Simulation summary

We ran r²SCAN on Cs2Ba2PAs in P4mm and found that its volume is 44.4 Å³ per atom.
When Sr2PdLiAs2 in P-6m2 (-1% uniaxial strain along [010]) is calculated with PET-MAD-S 1.6 (machine-learned potential), the volume is 23.5 Å³ per atom.